Formula & Space group & Case & Theory & Remark & Result & measured \\
\hline
Lu$_{4}$Ru$_{7}$Ge$_{6}$ & Im$\bar{3}$m & - & optB88-vdW & - & density of states within about 0.4 eV of the Fermi level 0.759 states/eV per atom & - \\
brookite TiO2 & Pbca & (010) surface, 9.2 Å film & SCAN & - & electron affinity 5.3 eV & TiO2 (rutile, P42/mnm): electron affinity 4 eV \\
benitoite-type BaSi$_{4}$O$_{9}$ & - & - & GW (G0W0 from r2SCAN) & - & theoretical widest gap near the Fermi level 7.014 eV; theoretical gap between filled and empty levels 7.014 eV & - \\
lithium niobite (LiNbO$_{2}$) & - & Mn replacing Li, 1 in 8 & WC & - & net spin moment of the cell 4.048 μB; largest spin moment on one atom 4.075 μB & - \\
In$_{4}$AlP$_{4}$Sb & Cm & neutral In vacancy (site 2 of 4), 30-atom cell & r2SCAN+D3(BJ) & doubtful: the moment doesn't fit the electron count, so bands are partly filled on this k-mesh & net spin moment of the cell 1.444 μB; largest spin moment on one atom 0.250 μB & - \\
LaScO$_{3}$(001) slab & P2$_{1}$/m & 12.8 Å film & GGA-PBEsol & - & surface energy 0.6 J/m2 & - \\
ScBiO$_{3}$(001) slab & P2$_{1}$/c & 15.0 Å film & GGA-PBEsol & - & theoretical band gap 2.8 eV & - \\
ordered Ta$_{3}$W$_{0.5}$Mo$_{0.5}$(100) slab & I4/mmm & 11.4 Å film & r²SCAN & - & work function 4.8 eV & - \\
ordered Fe$_{2}$Se$_{0.5}$S$_{2.5}$ & C2 & - & GGA-PBEsol & - & volume 14 Å³/atom & - \\
HfZr2TaN4 & P-6m2 & neutral Hf-on-Ta antisite, 32-atom cell & HSE & - & density of states within about 0.4 eV of the Fermi level 0.255 states/eV per atom & - \\
ordered WGe$_{0.5}$Si$_{1.5}$ & P2$_{1}$/m & Al replacing Ge, 1 in 4 & r²SCAN & - & density of states within about 0.4 eV of the Fermi level 0.202 states/eV per atom & - \\
Nb4NiPdS8 & P-1 & - & GGA-PBEsol & - & longitudinal speed of sound in a polycrystal 5.613 km/s; transverse speed of sound in a polycrystal 2.984 km/s; elastic Debye temperature 391.0 K & - \\